r2SCAN+rVV10//rev-vdW-DF2 gives the reaction 55 TiAl(s) + Ti(N(CH3)2)3Cp(g) → 55/2 TiAl2(s) + 3 Ti2N(s) + 23/2 TiH2(s) + 11 TiC(s) (remark: this method missed its lab check, putting depositions too far uphill) an electronic energy of reaction of -40.41 eV, a ΔG at 200 °C with each gas at 1 bar of -38.88 eV, a ΔG at 300 °C with each gas at 1 bar of -38.15 eV and a ΔG at 400 °C with each gas at 1 bar of -37.46 eV.

rev-vdW-DF2 gives the reaction Ru(CH3)Cp(CO)2(g) + 7 O2(g) → Ru(s) + 8 CO2(g) + 4 H2(g) (remark: this method missed its lab check, putting depositions too far uphill) an electronic energy of reaction of -28.63 eV, a ΔG at 200 °C with each gas at 1 bar of -31.04 eV, a ΔG at 300 °C with each gas at 1 bar of -31.44 eV and a ΔG at 400 °C with each gas at 1 bar of -31.85 eV.

RPBE//rev-vdW-DF2 predicts that the reaction TiSi(s) + SiH4(g) → TiSi2(s) + 2 H2(g) (remark: not checked against measurements) has an electronic energy of reaction of -0.08 eV, a ΔG at 200 °C with each gas at 1 bar of -0.61 eV, a ΔG at 300 °C with each gas at 1 bar of -0.71 eV and a ΔG at 400 °C with each gas at 1 bar of -0.82 eV.

r2SCAN+rVV10//rev-vdW-DF2 predicts that the reaction MoHCp(CO)3(g) → Mo(s) + 1/2 C2H4(g) + 2 C2H2(g) + 3 CO(g) (remark: this method missed its lab check, putting depositions too far uphill) has an electronic energy of reaction of 7.43 eV, a ΔG at 200 °C with each gas at 1 bar of 3.81 eV, a ΔG at 300 °C with each gas at 1 bar of 3.11 eV and a ΔG at 400 °C with each gas at 1 bar of 2.42 eV.

r2SCAN+rVV10//rev-vdW-DF2 predicts that the reaction Ni(iPr-dad)2(g) + 4 SiH2Cl2(g) → NiSi2(s) + 4 CH3C(CH2)NH2(g) + 2 SiCl2(g) + 2 C2H4(g) + 4 HCl(g) (iPr-dad: 1,4-diisopropyl-1,4-diazabutadiene) (remark: this method missed its lab check, putting depositions too far uphill) has an electronic energy of reaction of 7.32 eV, a ΔG at 200 °C with each gas at 1 bar of 1.60 eV, a ΔG at 300 °C with each gas at 1 bar of 0.45 eV and a ΔG at 400 °C with each gas at 1 bar of -0.70 eV.

optB88-vdW//rev-vdW-DF2 predicts that the deposition of TiSi2(s) from TiF4(g) and 8 SiHCl3(g), releasing 4 SiCl4(g), 2 SiF2(g) and 8 HCl(g) (remark: this method missed its lab check, putting depositions too far uphill) has an electronic energy of reaction of 8.84 eV, a ΔG at 200 °C with each gas at 1 bar of 5.72 eV, a ΔG at 300 °C with each gas at 1 bar of 5.11 eV and a ΔG at 400 °C with each gas at 1 bar of 4.51 eV.

RPBE//rev-vdW-DF2 predicts that the reaction ScCp3(g) + 3 Al(C2H5)3(g) → Al3Sc(s) + 3 CpH(g) + 9 C2H4(g) + 3 H2(g) (remark: this method missed its lab check, putting depositions too far uphill) has an electronic energy of reaction of 7.62 eV, a ΔG at 200 °C with each gas at 1 bar of -0.52 eV, a ΔG at 300 °C with each gas at 1 bar of -1.98 eV and a ΔG at 400 °C with each gas at 1 bar of -3.41 eV.

optB88-vdW//rev-vdW-DF2 gives the reaction TiCpCl3(g) + 3/2 [AlI3]2(g) + 9/2 H2(g) → TiAl(s) + AlCp(g) + AlCl3(g) + 9 HI(g) (remark: this method missed its lab check, putting depositions too far uphill) an electronic energy of reaction of 11.98 eV, a ΔG at 200 °C with each gas at 1 bar of 8.69 eV, a ΔG at 300 °C with each gas at 1 bar of 8.09 eV and a ΔG at 400 °C with each gas at 1 bar of 7.50 eV.

optB88-vdW//rev-vdW-DF2 predicts that the reaction RhCl(CO)2(g) + 4/3 Al(CH3)3(g) → RhAl(s) + 1/3 AlCl3(g) + 2 CO(g) + 4 CH3(g) (remark: this method missed its lab check, putting depositions too far uphill) has an electronic energy of reaction of 4.45 eV, a ΔG at 200 °C with each gas at 1 bar of 1.65 eV, a ΔG at 300 °C with each gas at 1 bar of 1.15 eV and a ΔG at 400 °C with each gas at 1 bar of 0.66 eV.

rev-vdW-DF2 gives the reaction 20 CoSi2(s) + Co(iPr-dad)2(g) → Si3N4(s) + 21 CoSi(s) + 16 SiC(s) + 16 H2(g) (iPr-dad: 1,4-diisopropyl-1,4-diazabutadiene) (remark: this method missed its lab check, putting depositions too far uphill) an electronic energy of reaction of -11.23 eV, a ΔG at 200 °C with each gas at 1 bar of -21.73 eV, a ΔG at 300 °C with each gas at 1 bar of -23.21 eV and a ΔG at 400 °C with each gas at 1 bar of -24.68 eV.

rev-vdW-DF2 predicts that the reaction Ir(C2H4)2(acac)(g) → Ir(s) + 17/4 C(s) + CO2(g) + 15/4 CH4(g) (acac: acetylacetonate) (remark: this method missed its lab check, putting depositions too far uphill) has an electronic energy of reaction of -4.35 eV, a ΔG at 200 °C with each gas at 1 bar of -6.82 eV, a ΔG at 300 °C with each gas at 1 bar of -7.28 eV and a ΔG at 400 °C with each gas at 1 bar of -7.73 eV.

optB88-vdW//rev-vdW-DF2 gives the reaction Al3Sc(s) + AlCl3(g) → ScCl3(s) + 4 Al(s) (remark: this method missed its lab check, putting depositions too far uphill) an electronic energy of reaction of -1.89 eV, a ΔG at 200 °C with each gas at 1 bar of -1.06 eV, a ΔG at 300 °C with each gas at 1 bar of -0.90 eV and a ΔG at 400 °C with each gas at 1 bar of -0.74 eV.

rev-vdW-DF2 predicts that the reaction Nb(CH3O)5(g) + 2 SiH2Cl2(g) → NbSi2(s) + 5 HCHO(g) + 5/2 H2(g) + 4 HCl(g) (remark: this method missed its lab check, putting depositions too far uphill) has an electronic energy of reaction of 10.31 eV, a ΔG at 200 °C with each gas at 1 bar of 3.97 eV, a ΔG at 300 °C with each gas at 1 bar of 2.87 eV and a ΔG at 400 °C with each gas at 1 bar of 1.78 eV.

optB88-vdW//rev-vdW-DF2 gives the reaction 21 AlH3(N(CH3)3)(g) + 2 RhF6(g) → Rh2Al9(s) + 12 AlF(g) + 21 N(CH3)3(g) + 63/2 H2(g) (remark: this method missed its lab check, putting depositions too far uphill) an electronic energy of reaction of -16.74 eV, a ΔG at 200 °C with each gas at 1 bar of -43.94 eV, a ΔG at 300 °C with each gas at 1 bar of -49.22 eV and a ΔG at 400 °C with each gas at 1 bar of -54.51 eV.

RPBE//rev-vdW-DF2 gives the reaction Co(EtCp)2(g) + AlI3(g) + 5 H2(g) → CoAl(s) + 7 C2H4(g) + 3/2 I2(g) (remark: this method missed its lab check, putting depositions too far uphill) an electronic energy of reaction of 2.09 eV, a ΔG at 200 °C with each gas at 1 bar of 0.78 eV, a ΔG at 300 °C with each gas at 1 bar of 0.40 eV and a ΔG at 400 °C with each gas at 1 bar of 0.05 eV.

RPBE//rev-vdW-DF2 predicts that the reaction 5 PtSi(s) + Pt(PF3)4(g) → 2 Pt2Si(s) + 2 PtP2(s) + 3 SiF4(g) (remark: this method missed its lab check, putting depositions too far uphill) has an electronic energy of reaction of -9.52 eV, a ΔG at 200 °C with each gas at 1 bar of -10.53 eV, a ΔG at 300 °C with each gas at 1 bar of -10.71 eV and a ΔG at 400 °C with each gas at 1 bar of -10.89 eV.

optB88-vdW//rev-vdW-DF2 gives the reaction 3/2 [RhCl(CO)2]2(g) + 11/2 SiH3N(CH3)2(g) → Rh3Si4(s) + 11/2 CH3NCH2(g) + 3/2 SiCl2(g) + 6 CO(g) + 11 H2(g) (remark: this method missed its lab check, putting depositions too far uphill) an electronic energy of reaction of 7.57 eV, a ΔG at 200 °C with each gas at 1 bar of -4.56 eV, a ΔG at 300 °C with each gas at 1 bar of -6.72 eV and a ΔG at 400 °C with each gas at 1 bar of -8.89 eV.

RPBE//rev-vdW-DF2 predicts that the reaction MoF6(g) + 7/2 SiH3N(CH3)2(g) → MoSi2(s) + 3/2 SiF4(g) + 7/2 HN(CH3)2(g) + 7/2 H2(g) (remark: this method missed its lab check, putting depositions too far uphill) has an electronic energy of reaction of -6.99 eV, a ΔG at 200 °C with each gas at 1 bar of -8.90 eV, a ΔG at 300 °C with each gas at 1 bar of -9.31 eV and a ΔG at 400 °C with each gas at 1 bar of -9.73 eV.

optB88-vdW//rev-vdW-DF2 predicts that the reaction 1/4 TiSi2(s) + Ti(CH3)Cl3(g) → 1/2 SiC(s) + 1/2 TiC(s) + 3/4 TiCl4(g) + 3/2 H2(g) (remark: this method missed its lab check, putting depositions too far uphill) has an electronic energy of reaction of -0.52 eV, a ΔG at 200 °C with each gas at 1 bar of -1.25 eV, a ΔG at 300 °C with each gas at 1 bar of -1.35 eV and a ΔG at 400 °C with each gas at 1 bar of -1.45 eV.

rev-vdW-DF2 predicts that the reaction 1/2 [RhCl(CO)2]2(g) + O2(g) → Rh(s) + 2 CO2(g) + 1/2 Cl2(g) (remark: this method missed its lab check, putting depositions too far uphill) has an electronic energy of reaction of -3.93 eV, a ΔG at 200 °C with each gas at 1 bar of -4.35 eV, a ΔG at 300 °C with each gas at 1 bar of -4.44 eV and a ΔG at 400 °C with each gas at 1 bar of -4.53 eV.

optB88-vdW//rev-vdW-DF2 gives the reaction 57/4 Mo3Si(s) + MoH2Cp2(g) → 19/4 Mo5Si3(s) + 10 Mo2C(s) + 6 H2(g) (remark: this method missed its lab check, putting depositions too far uphill) an electronic energy of reaction of -3.90 eV, a ΔG at 200 °C with each gas at 1 bar of -8.15 eV, a ΔG at 300 °C with each gas at 1 bar of -8.76 eV and a ΔG at 400 °C with each gas at 1 bar of -9.39 eV.

rev-vdW-DF2 gives the reaction Co(CO)3(NO)(g) + Si2H6(g) → CoSi2(s) + 3 CO(g) + 1/2 H2(g) + NH3(g) + H2O(g) (remark: this method missed its lab check, putting depositions too far uphill) an electronic energy of reaction of -2.25 eV, a ΔG at 200 °C with each gas at 1 bar of -4.10 eV, a ΔG at 300 °C with each gas at 1 bar of -4.52 eV and a ΔG at 400 °C with each gas at 1 bar of -4.94 eV.

optB88-vdW//rev-vdW-DF2 gives the formation of Ir4Si5(s) + 6 SiF4(g) + 11 H2(g) + 11 CH4(g) from 4 IrF6(g) + 11 SiH3CH3(g) (remark: this method missed its lab check, putting depositions too far uphill) an electronic energy of reaction of -63.38 eV, a ΔG at 200 °C with each gas at 1 bar of -69.16 eV, a ΔG at 300 °C with each gas at 1 bar of -70.39 eV and a ΔG at 400 °C with each gas at 1 bar of -71.63 eV.

rev-vdW-DF2 gives the reaction [IrCl3]2(g) → 2 Ir(s) + 3 Cl2(g) (remark: this method missed its lab check, putting depositions too far uphill) an electronic energy of reaction of 1.34 eV, a ΔG at 200 °C with each gas at 1 bar of 0.10 eV, a ΔG at 300 °C with each gas at 1 bar of -0.14 eV and a ΔG at 400 °C with each gas at 1 bar of -0.37 eV.